DFT results

At the r2SCAN level, PbBeSiO4 (#8) shows a distance to the next valence band of 0.60 eV.